Calculated properties

Formula & Symmetry & Case & Method & Bulk modulus [GPa] \\
\hline
HfTaRu2 & Fm-3m & no spin & DFT (PBE) & 223 \\
SnSc$_2$F$_8$ & Cmcm, orthorhombic & - & r2SCAN+rVV10 & 84 \\